Calculated properties

Calculations on the reaction O-H* + Si(nPr)(OMe)3 → O-Si(nPr)(OMe)2* + MeOH (Si(nPr)(OMe)3 = trimethoxy(propyl)silane) on methylated amorphous SiO2 (a model of SiOCH), with 2.8 Si-CH3 and 1.4 OH per nm² (1.45 nm² cell) with optB88-vdW//r2SCAN+rVV10 (remark: r2SCAN+rVV10 missed its lab check on barriers; one patch of a glass that a learned potential made; the saddle covers only part of the step; the slab may have a lower form) yield an activation barrier relative to the adsorbed state of 1.21 eV and an apparent barrier (transition state vs. separated reactants) of -0.05 eV.
With HSE06-D3(BJ)//r2SCAN+rVV10 with a CCSD(T) cluster correction, we obtain for the etch step (*Si)GeCl3 → *SiCl + GeCl2(g) (GeCl2 leaving) on (111)-oriented silicon in which every top surface atom carries one H atom (cell area 1.15 nm²) (remark: r2SCAN+rVV10 missed its lab check on barriers) an activation energy barrier of 1.37 eV and a reverse barrier height measured from the adsorbed product state of 0.93 eV.